First-principles data

- clean (110) surface of molybdenum, reaction MoO2Cl2 → MoOCl2* + O* at a full inhibitor layer of aniline (bound by aniline → C6H6N* + ½ H2; 2.6 per nm²), 1.54 nm² of surface per supercell: optB88-vdW//r2SCAN+rVV10 (remark: not checked against measurements; the adsorbed precursor is ionized, so this holds only at about one per cell; the inhibitors move aside, over an unknown barrier) E_TS − E_IS, with the adsorbed state as initial state (IS) 0.59 eV
- fluorinated β-Ga2O3 (010) surface with an F coverage of 11.6 nm⁻², ligand transfer F* + SiCl4 → Cl* + SiFCl3, which hands Cl to a top Ga atom (originally bonded to 3 F and 2 O), periodic surface cell, 1.37 nm² in area: HSE06-D3(BJ)//r2SCAN+rVV10 (remark: r2SCAN+rVV10 missed its lab check on barriers; the surface is metastable, as it has a lower form) forward activation barrier starting from the adsorbed reactant 0.42 eV, TS energy relative to separated reactants -0.31 eV, E_a,rev (from the adsorbed products) 0.53 eV
- H-covered Ge(001)-2×1, reaction SiH4(g) + H* → SiH3* + H2(g) (exchange with a surface group; the molecule's Si atom gives one of its own H atoms to the leaving group, and takes the surface's) at a surface Ge atom, 2.56 nm² cell: r2SCAN+rVV10 (remark: not checked against measurements) surface reaction barrier from the adsorbed reactant, E_act 2.40 eV, transition state energy with respect to the isolated reactants 2.19 eV, activation energy of the reverse reaction starting from the adsorbed products 2.51 eV, overall reaction barrier, maximum energy rise from any state to a subsequent state, including product desorption 2.40 eV
- Si(100)-(2×1) with H-Si-Si-H surface dimers (one H per dimer atom), reaction Si-H* + Ru(tmm)(CO)3 → Si-Ru(CO)3(tmm·H)* (Ru(tmm)(CO)3 = tricarbonyl(trimethylenemethane)ruthenium), 1.18 nm² of surface per supercell: HSE06-D3(BJ)//r2SCAN+rVV10 (remark: r2SCAN+rVV10 missed its lab check on barriers; from a constrained structure, not a true saddle) E_TS − E_IS, with the adsorbed state as initial state (IS) 1.59 eV, TS energy relative to separated reactants 1.10 eV
- W(110) with a terrace I coverage of 0.9 nm⁻², etch step *WI2 + *I → WI3(g) (the W is an adatom, and takes I from the terrace), periodic surface cell, 1.13 nm² in area: RPBE//r2SCAN+rVV10 (remark: not checked against measurements; other bonds change too) reaction barrier 0.68 eV, E_a,rev (from the adsorbed products) 0.64 eV
- SiO2(101) surface (α-cristobalite) bearing 4.9 OH/nm² as single silanols, reaction O-Hf(C5H5)(NMe2)2* + H2S → O-Hf(C5H5)(NMe2)(SH)* + HNMe2 (co-reactant's ligand exchange; following O-H* + HfCp(NMe2)3 → O-Hf(C5H5)(NMe2)2* + HNMe2; the grafted Hf is bonded to one O of the surface), slab model with a 1.63 nm² lateral cell: rev-vdW-DF2//r2SCAN+rVV10 (remark: r2SCAN+rVV10 missed its lab check on barriers; a lower path may exist) surface reaction barrier from the adsorbed reactant, E_act 0.68 eV, transition state energy with respect to the isolated reactants 0.26 eV, activation energy of the reverse reaction starting from the adsorbed products 0.78 eV
- otherwise clean GaAs(110) surface, reaction C2H5* → H* + C2H4(g) (β-hydride elimination; the group's β H atom goes to a surface As atom that is bonded to its site) at two bonded surface atoms (Ga-C2H5 and bare As), slab model with a 1.35 nm² lateral cell: rev-vdW-DF2//r2SCAN+rVV10 (remark: not checked against measurements) energy barrier 1.55 eV, activation energy of the reverse reaction starting from the adsorbed products 0.44 eV, overall reaction barrier, maximum energy rise from any state to a subsequent state, including product desorption 1.55 eV
- β-Si3N4(0001) with 6.0 OH and 6.0 NH per nm², etch step (*N)SiF3 + H2O(g) → *NH + SiF3(OH)(g) (H2O breaking the last Si-N back bond; once the site has reacted with 2 HF), 1.50 nm² cell: RPBE//r2SCAN+rVV10 (remark: r2SCAN+rVV10 missed its lab check on barriers; the surface is metastable, as it has a lower form) E(TS) − E(adsorbed reactants) 1.61 eV, barrier height relative to the separated reactants 1.46 eV, reverse barrier height measured from the adsorbed product state 2.41 eV
- amorphous HfO2 with 6.7 OH/nm², reaction O-HfCl3* + H2O → O-HfCl2(OH)* + HCl (co-reactant's ligand exchange; following O-H* + HfCl4 → O-HfCl3* + HCl; the grafted Hf is bonded to one O and one OH of the surface), slab model with a 1.19 nm² lateral cell: rev-vdW-DF2//r2SCAN+rVV10 (remark: r2SCAN+rVV10 missed its lab check on barriers; one patch of a glass that a learned potential made; the barrier may be largely the molecule's release from another site) surface reaction barrier from the adsorbed reactant, E_act 0.84 eV, transition state energy with respect to the isolated reactants 0.05 eV, ΔE‡_rev (referenced to an intermediate) 0.21 eV, overall reaction barrier, maximum energy rise from any state to a subsequent state, including product desorption 1.16 eV
- BPSG (Si28B6P4O75 model, Si:B:P = 14:3:2), reaction P-O + H2O → P-OH + H-O of one molecule with one P-O bond, at one 1.58 Å bond chosen for a low-energy saddle point, where the P under attack has 4 O neighbours and the leaving O has 1 P and 1 Si, its other bond lying at 131° to this one: r2SCAN+rVV10 (remark: barely checked against measurements; the glass is a bond-switching model; other bonds change too; probably about 0.2 eV too low, to judge by coupled cluster on molecules; the highest of 3 saddles; the H passes by way of another atom; includes the molecule's move from another atom, where it may react more easily; a higher saddle may lie on the way) activation energy relative to the molecule's lowest-energy state next to the bond 1.26 eV
- hydroxylated monoclinic ZrO2 (-111) surface with a bridging OH density of 4.5 nm⁻², reaction O-H* + butanal → O-(butanal·H)*, 1.33 nm² of surface per supercell: optB88-vdW//r2SCAN+rVV10 (remark: r2SCAN+rVV10 missed its lab check on barriers; includes a rearrangement of the surface) E_TS − E_IS, with the adsorbed state as initial state (IS) 0.77 eV
- (001)-(2×1) surface of Si0.75Ge0.25, hydrogen-terminated away from the reaction site, reaction SiH2Cl2(g) → SiH2Cl* + Cl* (dissociative adsorption) at the two atoms of one dimer (bare Si and bare Si), slab model with a 2.41 nm² lateral cell: rev-vdW-DF2//r2SCAN+rVV10 (remark: r2SCAN+rVV10 missed its lab check on barriers; one random arrangement of the alloy) surface reaction barrier from the adsorbed reactant, E_act 0.09 eV, transition state energy with respect to the isolated reactants -0.30 eV, barrier for the reverse reaction 1.92 eV, overall kinetic barrier (largest cumulative energy climb between any state and a later one) 0.09 eV
- clean Si(001) 2×1, reaction C2H4(g) → C2H4* (addition to dangling bonds; one C atom bonds to each site) at the two atoms of one dimer (bare Ge and bare Ge), slab model with a 2.36 nm² lateral cell: r2SCAN+rVV10 (remark: this method missed its lab check on barriers) surface reaction barrier from the adsorbed reactant, E_act 0.29 eV, transition state energy with respect to the isolated reactants -0.54 eV, barrier for the reverse reaction 0.92 eV
- bare copper (110) facet, etch step SF6(g) → 2 F (each on 2 Cu) + SF4 (on 1 Cu), where the SF4 is held only through its F, with no bond from its S to the surface (SF6 breaking its S-F bond), periodic surface cell, 1.08 nm² in area: rev-vdW-DF2//r2SCAN+rVV10 (remark: not checked against measurements) forward activation barrier starting from the adsorbed reactant 0.01 eV, TS energy relative to separated reactants -0.15 eV, reverse activation barrier, E_a,rev 2.80 eV, overall barrier height, max(E_j − E_i) for state j after state i 0.01 eV
- adsorbate-free NiSi(010) (space group Pnma, shortest lattice parameter b), etch step CH3Cl(g) → CH3 (on 1 Si) + Cl (on 1 Si) (CH3Cl breaking its C-Cl bond), periodic surface cell, 1.13 nm² in area: RPBE//r2SCAN+rVV10 (remark: not checked against measurements; a structure isn't fully relaxed; the surface is metastable, as it has a lower form) forward activation barrier starting from the adsorbed reactant 0.90 eV, TS energy relative to separated reactants 0.97 eV, reverse activation barrier, E_a,rev 3.09 eV, overall barrier height, max(E_j − E_i) for state j after state i 0.97 eV
- a-Si2N2O (NH2: 1.7 nm⁻², OH: 3.4 nm⁻², NH: 3.4 nm⁻²), reaction N-H* + MoCl5 → N-MoCl4* + HCl at a full inhibitor layer of (dimethylamino)trimethylsilane (bound by SiMe3(NMe2) + H* → SiC3H9* + C2H7N; 2.5 per nm²), 1.18 nm² of surface per supercell: HSE06-D3(BJ)//r2SCAN+rVV10 (remark: not checked against measurements; its edge-sharing tetrahedra may be unusually reactive; its electronic state is in doubt; one patch of a glass that a learned potential made; the slab has a lower form) E_TS − E_IS, with the adsorbed state as initial state (IS) 0.39 eV
- amorphous Al2O3 with 7.2 OH/nm², reaction C3H7O* + H2 → iPrOH + H* at a full inhibitor layer of isopropanol (bound by iPrOH + OH* → C3H7O* + H2O; 3.6 per nm²), 1.11 nm² of surface per supercell: ωB97M-V//r2SCAN+rVV10 (remark: r2SCAN+rVV10 missed its lab check on layers' densities and losses; one patch of a glass that a learned potential made; the slab has a lower form) E_TS − E_IS, with the adsorbed state as initial state (IS) 1.84 eV, TS energy relative to separated reactants 1.68 eV, adsorbed-product state energy with respect to the isolated reactants 1.53 eV, reaction energy from the separated reactants to the separated products 2.47 eV, desorption energy of the gaseous by-product 0.93 eV
- clean (0001) surface of cobalt, reaction MoCp2H2 → MoH(C5H5)2* + H* (MoCp2H2 = bis(cyclopentadienyl)dihydridomolybdenum), 0.84 nm² of surface per supercell: r2SCAN+rVV10 (remark: this method missed its lab check on barriers; crowded by its periodic images; the adsorbed molecule has a nearly broken bond) E_TS − E_IS, with the adsorbed state as initial state (IS) 0.27 eV
- bare C54-TiSi2(001), etch step HF(g) → F (on 1 Ti) + H (on 1 Si) (HF breaking its H-F bond), periodic surface cell, 1.57 nm² in area: r2SCAN+rVV10 (remark: not checked against measurements; a barrierless path may exist; the surface is metastable, as it has a lower form) forward activation barrier starting from the adsorbed reactant 0.03 eV, TS energy relative to separated reactants -0.70 eV, reverse activation barrier, E_a,rev 1.49 eV
- otherwise clean silicon (001) surface with 2×1 periodicity and a single antimony atom immediately below the reaction site, reaction Cl* + H* → HCl(g) (recombinative desorption) at neighbouring atoms of two dimers in one row (Si-Cl and Si-H), slab model with a 2.36 nm² lateral cell: RPBE//r2SCAN+rVV10 (remark: r2SCAN+rVV10 missed its lab check on barriers; the saddle may be that of another motion) energy barrier 2.27 eV, activation energy of the reverse reaction starting from the adsorbed products 0.02 eV, overall reaction barrier, maximum energy rise from any state to a subsequent state, including product desorption 2.29 eV
- bare (001) face of tetragonal-phase SrTiO3, terminated by a TiO2 plane, etch step *TiF2 + HF(g) → *TiF2-F + H (on 1 O) (HF splitting its H-F bond; once the site has reacted with 2 HF), periodic surface cell, 1.21 nm² in area: HSE06-D3(BJ)//r2SCAN+rVV10 (remark: not checked against measurements; a barrierless path may exist; a lower path may exist; the reference surface relaxed to a lower form) forward barrier measured from an intermediate 0.45 eV, TS energy relative to separated reactants -0.33 eV
- β-ZrF4(100) with one added ZrF4 unit, ligand transfer F* + SiCl2(CH3)2 → Cl* + SiFCl(CH3)2, which hands Cl to the added Zr atom (originally bonded to 6 F), 1.54 nm² cell: RPBE//r2SCAN+rVV10 (remark: r2SCAN+rVV10 missed its lab check on barriers) forward activation barrier starting from the adsorbed reactant 0.79 eV, TS energy relative to separated reactants 0.92 eV, E_a,rev (from the adsorbed products) 0.79 eV, overall activation energy with desorption included, taken as the largest climb from any state to a later one 0.92 eV
- α-AlF3 (01-12) surface with one additional AlF3 unit on it, ligand transfer F* + SiCl3(CH3) → Cl* + SiFCl2(CH3), which hands Cl to the added Al atom (originally bonded to 5 F), periodic surface cell, 1.92 nm² in area: ωB97M-V//r2SCAN+rVV10 (remark: r2SCAN+rVV10 missed its lab check on barriers; a lower path may exist; the barrier may be largely the molecule's release from another site) forward activation barrier starting from the adsorbed reactant 1.60 eV, TS energy relative to separated reactants 0.80 eV, E_a,rev (from the adsorbed products) 2.13 eV, overall activation energy with desorption included, taken as the largest climb from any state to a later one 1.60 eV
- clean Ge(001)-2×1, reaction P (adatom) + Ge (top layer) → P (top layer) + Ge (adatom) (an adatom's exchange into the top layer), 2.56 nm² cell: RPBE//r2SCAN+rVV10 (remark: not checked against measurements) energy barrier 0.55 eV, barrier for the reverse reaction 0.82 eV